organosilicate glass (SiCOH) with two methyl groups to three Si (modelled as Si27C18O45H54), reaction Si-CH3 + H2O → Si-OH + CH4 of one molecule with one Si-CH3 bond, at one 1.84 Å bond picked as typical, with the attacked Si bonded to 3 O and 1 C, and the leaving C to 3 H and 1 Si at angles of 109°, 110° and 113° to the bond by PBE0-D3(BJ) on r2SCAN+rVV10 geometries (remark: not checked against measurements; the glass is a bond-switching model) => pre-reactive complex energy relative to the separated reactants (free molecule and empty glass) -0.34 eV
hydrogenated amorphous SiCN with 39 atomic percent hydrogen (simulated as Si₃₆N₂₂C₂₈H₅₄), reaction Si-N + HF → Si-F + H-N of one molecule with one Si-N bond, attack at Si bearing 1 H and 3 N, one 1.73 Å bond chosen as representative, leaving N attached to 3 Si with its other bonds 100° and 131° from it by rev-vdW-DF2 on r2SCAN+rVV10 geometries (remark: not checked against measurements; the glass is a bond-switching model) => pre-reactive complex energy relative to the separated reactants (free molecule and empty glass) -0.55 eV